compound  symmetry  method  V/N [Å3/atom]
HfTi2C2  Immm  HSE  13.0